DFT results

[r²SCAN] Mo vacancy on Si-terminated C11b MoSi₂(112), surface atoms displaced to the lowest-energy structure found in the as-cut cell (remark: this method missed its lab check on pure metals' adatoms; its lowest form is Si vacancy plus Mo vacancy plus Si adatom; a lower path may exist; a lower form of the defect may exist; may depend on the cell's size; may not be converged with the cell's size; uses lower magnetic states in which it wasn't relaxed; this form of the face wouldn't be stable in equilibrium): migration energy Em for motion along [111̄] = 4.40 eV, sum of formation and migration energies for diffusion along [111̄], stoichiometric composition at 300 °C = 5.85 eV, migration energy in the [111̄] direction referenced to the lowest metastable state on the path = 3.95 eV
[PBEsol] W, vacancy-mediated molybdenum diffusion on the tungsten sublattice, path: the lowest for long-range travel: barrier height for migration = 1.74 eV
[RPBE] diffusion of the Si self-interstitial along the coincidence interface of tetragonal MoSi2(110) with TiN(001), matched at 6:12 surface cells, rotated by 1.7°, TiN strained by 2.7% and -3.8% (remark: the same calculation in r2SCAN missed its lab check; an idealized interface): ΔEm ([1̄11]) = 1.01 eV, migration energy in the plane, orthogonal to [1̄11] = 1.01 eV, minimum migration barrier over directions, relative to the bulk value = 0.63 eV, migration barrier in the easiest direction minus the bulk's, plus the segregation energy = -2.87 eV
[PBEsol on r2SCAN geometries] MoP in P6̄m2, no. 187, silver diffusion by exchange with a vacancy, substituting for Mo, as a complex with a vacant Mo site (remark: not checked against measurements; a structure wasn't relaxed in its final electronic state; activation energies built on it missed their lab check): activation energy for migration within the (001) plane = 4.08 eV, upper bound on the 3D migration barrier = 5.71 eV, highest saddle-point energy for solute jumps, relative to the most stable solute–vacancy pair = 0.63 eV
[r²SCAN] diffusion of the interstitial C along the Σ11 (113)[1-10] symmetric tilt grain boundary in fluorite NiSi2 (remark: not checked against measurements; some host atoms leave their sites in the lowest form): ΔEm ([11̄0]) = 1.71 eV, ΔEm ([332̄]) = 1.89 eV, minimum migration barrier over directions, relative to the bulk value = 1.15 eV, migration barrier in the easiest direction minus the bulk's, plus the segregation energy = -1.03 eV
[HSE06 on r2SCAN geometries] IrO2 in P42/mnm, Co migration by the vacancy mechanism, on Ir's site, paired with a vacancy of Ir (remark: not checked against measurements; a lower path may be missing; a hybrid on so coarse a k-mesh is unreliable in a metal; activation energies built on it missed their lab check): migration barrier Em (∥ [11̄0]) = 4.60 eV
[RPBE on r2SCAN geometries] CoSi2 in Fm-3m, Cd migration by the vacancy mechanism, on Si's site, paired with a vacancy of Si (remark: not checked against measurements; a structure wasn't relaxed in its final electronic state; activation energies built on it missed their lab check): migration energy for three-dimensional diffusion = 1.65 eV, highest saddle-point energy for solute jumps, relative to the most stable solute–vacancy pair = 1.65 eV
[r²SCAN] HfC in Fm-3m, Cd migration by the vacancy mechanism, on C's site, paired with a vacancy of C (remark: not checked against measurements; activation energies built on it missed their lab check): migration energy for three-dimensional diffusion = 3.88 eV, highest saddle-point energy for solute jumps, relative to the most stable solute–vacancy pair = 2.28 eV
[PBEsol on r2SCAN geometries] Ta₂N in P3̄1m, no. 162, chromium diffusing interstitially (remark: not checked against measurements): activation energy for migration within the (001) plane = 0.77 eV, migration energy for three-dimensional diffusion = 0.91 eV, transition-state solution energy of Cr, highest saddle, vs. elemental bulk Cr = 7.06 eV, true interstitial energy above the ground-state configuration on a host lattice site = 0.04 eV, interstitial migration energy Em along a path that never takes a substitutional site = 0.73 eV
[PBEsol on r2SCAN geometries] TiAlN₂ in I4₁/amd, no. 141, chromium diffusing interstitially, alloy with ordered site occupancies (remark: not checked against measurements): migration barrier Em (∥ [001]) = 0.39 eV, migration energy for three-dimensional diffusion = 0.65 eV, transition-state solution energy of Cr, highest saddle, vs. elemental bulk Cr = 8.55 eV
[r²SCAN] Ti₂AlN in P6₃/mmc, no. 194, tin diffusion by exchange with a vacancy, substituting for Al, as a complex with a vacant Al site (remark: not checked against measurements; activation energies built on it missed their lab check): activation energy for migration within the (001) plane = 0.77 eV, highest saddle-point energy for solute jumps, relative to the most stable solute–vacancy pair = 0.61 eV
[DD-PBE0] diffusion of the O self-interstitial along the (011) twin boundary in monoclinic HfO2, q = -2 e (remark: the same calculation in r2SCAN missed its lab check; no finite-size charge correction; the two grains differ in potential): ΔEm ([100]) = 1.09 eV, migration energy in the plane, orthogonal to [100] = 1.09 eV, minimum migration barrier over directions, relative to the bulk value = 0.86 eV
[RPBE on r2SCAN geometries] RhAl in Pm3̄m, no. 221, platinum diffusion by exchange with a vacancy, substituting for Rh, as a complex with a vacant Rh site (remark: not checked against measurements; an upper bound; activation energies built on it missed their lab check): migration energy for three-dimensional diffusion = 3.28 eV, highest saddle-point energy for solute jumps, relative to the most stable solute–vacancy pair = 3.09 eV
[optB86b-vdW on r2SCAN geometries] ScAl in Pm3̄m, no. 221, palladium diffusion by exchange with a vacancy, substituting for Sc, as a complex with a vacant Sc site (remark: not checked against measurements; the whole cell distorts, so it may depend on the cell's size; an upper bound; activation energies built on it missed their lab check): migration energy for three-dimensional diffusion = 1.52 eV, highest saddle-point energy for solute jumps, relative to the most stable solute–vacancy pair = 1.52 eV
[r²SCAN] diffusion of the pair of substitutional O and a vacancy on N sites along the Σ13 (31-40) twin boundary in WC-type TaN (remark: not checked against measurements): ΔEm ([0001]) = 4.77 eV, ΔEm ([57̄20]) = 5.89 eV, minimum migration barrier over directions, relative to the bulk value = 0.69 eV, migration barrier in the easiest direction minus the bulk's, plus the segregation energy = -3.17 eV
[optB86b-vdW on r2SCAN geometries] AuAl₂ in Fm3̄m, no. 225, manganese diffusion by exchange with a vacancy, substituting for Al, as a complex with a vacant Al site (remark: not checked against measurements; activation energies built on it missed their lab check): migration energy for three-dimensional diffusion = 0.94 eV, highest saddle-point energy for solute jumps, relative to the most stable solute–vacancy pair = 0.94 eV
[PBEsol on r2SCAN geometries] Ni₂Si in Pnma, no. 62, copper diffusion by exchange with a vacancy, substitutional on the Ni site, paired with a Ni vacancy, b < a < c setting (remark: not checked against measurements; activation energies built on it missed their lab check): migration barrier Em (∥ [010]) = 1.26 eV, in-plane (100) migration barrier, upper bound = 1.29 eV, upper bound on the 3D migration barrier = 1.49 eV, highest saddle-point energy for solute jumps, relative to the most stable solute–vacancy pair = 1.26 eV
[optB86b-vdW on r2SCAN geometries] WC in P6̄m2, no. 187, rhenium diffusing interstitially (remark: not checked against measurements): activation energy for migration within the (001) plane = 1.76 eV, upper bound on the 3D migration barrier = 3.97 eV, transition-state solution energy of Re, highest saddle, vs. elemental bulk Re = 13.11 eV
[r²SCAN] TaSi₂ in P6₂22, no. 180, scandium diffusion by exchange with a vacancy, substituting for Ta, as a complex with a vacant Ta site (remark: not checked against measurements; an upper bound; activation energies built on it missed their lab check): migration barrier Em (∥ [001]) = 5.86 eV, upper bound on the 3D migration barrier = 5.91 eV, highest saddle-point energy for solute jumps, relative to the most stable solute–vacancy pair = 5.54 eV
[r²SCAN] IrAl in Pm3̄m, no. 221, titanium diffusion by exchange with a vacancy, substituting for Al, as a complex with a vacant Al site (remark: not checked against measurements; the ideal crystal is unstable in this method; activation energies built on it missed their lab check): migration energy for three-dimensional diffusion = 3.58 eV, highest saddle-point energy for solute jumps, relative to the most stable solute–vacancy pair = 3.58 eV
[RPBE on r2SCAN geometries] HfB₂ in P6/mmm, no. 191, osmium diffusing interstitially (remark: not checked against measurements): activation energy for migration within the (001) plane = 3.49 eV, upper bound on the 3D migration barrier = 4.10 eV, true interstitial energy above the ground-state configuration on a host lattice site = 2.97 eV, interstitial migration energy Em along a path that never takes a substitutional site = 0.68 eV
[optB86b-vdW on r2SCAN geometries] TiB₂ in P6/mmm, no. 191, iron diffusing interstitially (remark: not checked against measurements): activation energy for migration within the (001) plane = 0.19 eV, migration energy for three-dimensional diffusion = 2.05 eV
[RPBE] bcc Ta, vacancy-mediated chromium diffusion on the tantalum sublattice, path: the lowest for long-range travel: barrier height for migration = 1.23 eV
[PBEsol] diffusion of the pair of substitutional S and a vacancy on Si sites in bulk C54 TiSi2 (remark: the same calculation in r2SCAN missed its lab check): migration energy (Em) = 0.99 eV